DFT results

Calculations on a ferromagnetic Ni(100) slab with one O-for-Ni substitution 3.4 Å below the surface (relaxed O position: off-site) with BEEF-vdW on rescaled rev-vdW-DF2 geometries (remark: the same calculation in rev-vdW-DF2 missed its lab check on pure metals) yield a substitution energy (O taken from gaseous H2O minus H2, Ni returned to ferromagnetic solid Ni) of 3.04 eV and a segregation energy (from the like site 5.2 Å deep, negative if this site is favored) of 0.01 eV.